First-principles data

1. Zn(OH)Br in Pna21: r2SCAN+rVV10 (remark: without LO-TO splitting) highest zone-center phonon frequency 3749 cm-1